DFT results

When arsenic replacing sulfur (As(S)) (site 3 of 4) in Hf3PtS8 (space group C2/m) (1 out of 24) is calculated with PBEsol (remark: doubtful: it includes the strain energy of another functional's geometry), the energy of substitution is 2.21 eV.